Calculated properties

1. H interstitial near the amorphous Al2O3/amorphous InGa3Zn2O8 interface, site in a-InGa3Zn2O8 at 0.6 Å from interface no. 1, bound to 1 O in the +1 state and to 1 Ga plus 1 Zn in the -1 state: HSE06 hybrid DFT (remark: one site in one model; shallow levels aren't counted) charge state stable throughout the band gap of amorphous InGa3Zn2O8 1 e
2. F-decorated O vacancy near the interface of amorphous HfO2 on amorphous InGa3Zn2O8, within non-crystalline HfO2, 0.1 Å from interface no. 2: r2SCAN meta-GGA (remark: one site in one model; shallow levels aren't counted) charge state stable throughout the band gap of amorphous InGa3Zn2O8 1 e